Simulation summary

compound & symmetry & system & measured & functional & remark & electron effective mass m* [m_e] \\
\hline
calcium mercury zinc telluride (CaHgZnTe₃) & P3m1 & - & - & DFT (LDA) & - & 0.05 \\
Mg3ZnSe4 & Cm & - & - & DFT-PBEsol & - & 0.16 \\
cubic BP & - & at 2 GPa & BP (zincblende, F-43m) at ambient pressure: electron mass 0.67 m_e (300 K) & PBE+D4 & - & 0.30 \\
3C-SiC & - & +1.2% uniaxial strain along [110] & unstrained SiC (cubic, F-43m): electron mass 0.345 m_e (average mass at X valley) & GFN1-xTB (tight binding) & doubtful: the result may have an error that comes from the set-up or the analysis & 0.43 \\
tin cadmium zinc telluride (SnCdZnTe₃) & P3m1 & - & - & DFT-PBEsol & - & 0.42 \\
1T-SnS₂ & - & +0.75% biaxial strain in the (0001) plane & - & r2SCAN+rVV10 & - & 0.43 \\
yttrium gallium nitride (YGaN₂) & P3m1 & - & - & DFT-r2SCAN & - & 0.16 \\
calcite CaCO₃ & R3̄c & at 5 GPa & - & DFT-PBE & - & 1.91 \\